Calculated properties

## slab of Si(110) whose top-layer atoms are each capped with one H, etch step (*Si)(*SiH)2Si• + CH3Cl(g) → (*Si)(*SiH)2SiCl + CH3(g) (the dangling bond taking Cl from CH3Cl), A_cell = 1.25 nm²
rev-vdW-DF2//r²SCAN+rVV10 results
remark: r2SCAN+rVV10 missed its lab check on barriers; semilocal DFT tends to lower or remove radicals' barriers
activation energy Ea with respect to the adsorbed reactant state: 0.21 eV
TS energy relative to isolated reactants: 0.00 eV
reverse activation energy relative to the adsorbed products: 0.49 eV
overall energy barrier (largest increase from any state to a subsequent one, including desorption): 0.21 eV

## La2Si2O7 (amorphous), reaction Si-O + H2 → Si-H + H-O of one molecule with one Si-O bond, one bond selected for low product energy, r = 1.64 Å, CN(attacked Si) = 4 O, CN(leaving O) = 1 Si + 2 La, angles to the bond at the leaving atom 96° and 108°
PBE0-D3(BJ) on r²SCAN+rVV10 geometries results
remark: barely checked against measurements; a learned potential made the glass; other bonds change too; probably about 0.2 eV too low, to judge by coupled cluster on molecules; the search is unsure in glasses with a metal; the highest of 3 saddles; includes the molecule's move from another atom, where it may react more easily; a higher saddle may lie on the way
ΔE‡ relative to the molecule's lowest minimum beside the bond: 1.26 eV

## α-cristobalite SiO2(101) with 2.4 OSiMe3 and 2.4 OH per nm², reaction O-H* + ZnEt2 → O-ZnEt* + C2H6 (first ligand exchange), 1.63 nm² cell
HSE06-D3(BJ)//r²SCAN+rVV10 with a ωB97M-V cluster correction results
remark: r2SCAN+rVV10 missed its lab check on barriers
reaction barrier with respect to the adsorbed initial state: 1.02 eV
TS energy relative to isolated reactants: 0.29 eV
reverse activation energy relative to the adsorbed products: 1.95 eV
overall energy barrier including desorption (largest rise from any state to a subsequent one): 1.02 eV

## a-Si:H with 10 at.% H (H12Si108 model), reaction Si-Si + H2S → Si-SH + H-Si of one molecule with one Si-Si bond, attack on Si with 4 Si neighbours at one 2.39 Å bond chosen for a low-lying transition state, the departing Si having 4 Si neighbours at 94°, 120° and 124° to the bond
rev-vdW-DF2 on r²SCAN+rVV10 geometries results
remark: barely checked against measurements; a learned potential made the glass; other bonds change too; probably about 0.2 eV too low, to judge by coupled cluster on molecules
ΔE‡ relative to the molecule's lowest minimum beside the bond: 0.73 eV

## hydroxylated rutile SnO2(110), with 4.7 terminal OH and 4.7 bridging OH per nm², reaction O-H* + InCp → O-In* + CpH (first ligand exchange), 1.29 nm² cell
RPBE//r²SCAN+rVV10 results
remark: r2SCAN+rVV10 missed its lab check on barriers; a higher saddle may lie on the way; sensitive to the slab's thickness; the path was followed in a higher electronic state
energy barrier measured from the adsorbed state: 1.09 eV
ETS relative to separated reactants: 0.54 eV
reverse activation energy from the adsorbed products: 0.68 eV

## W(110), with half a layer of O in threefold hollows (2×1), reaction NH3 → NH2* + H* (dissociative adsorption), 1.13 nm² cell
rev-vdW-DF2//r²SCAN+rVV10 results
remark: r2SCAN+rVV10 missed its lab check on barriers
energy barrier measured from the adsorbed state: 1.08 eV
ETS relative to separated reactants: -0.01 eV
backward reaction barrier: 1.51 eV

## slab of Ge(111) whose top-layer atoms are each capped with one Br, etch step Br2(g) → Br (on a further Br) + Br (on the site's neighbour Br and a further Br), with none of the surface's bonds parted (the first reaction of Br2 near the Ge-Ge back bond of (*Ge)3GeBr), A_cell = 1.25 nm²
rev-vdW-DF2//r²SCAN+rVV10 results
remark: r2SCAN+rVV10 missed its lab check on barriers; a lower path may exist; another bond may react more easily
activation energy Ea with respect to the adsorbed reactant state: 1.74 eV
TS energy relative to isolated reactants: 1.49 eV
ΔE‡_rev: 0.36 eV
overall energy barrier (largest rise from any state to a later one): 1.74 eV

## InP (110) surface, otherwise clean, reaction AsH2C(CH3)3(g) + Cl* → AsHC(CH3)3* + HCl(g) (exchange with a surface group; the molecule's H atom bonds to the surface group's Cl atom, and the rest of the molecule stays on the surface) at a surface In atom, neighbouring P atom carrying H, lateral cell area 1.47 nm²
HSE06-D3(BJ)//r²SCAN+rVV10 results
remark: not checked against measurements; no saddle was found
energy barrier measured from the adsorbed state: 1.78 eV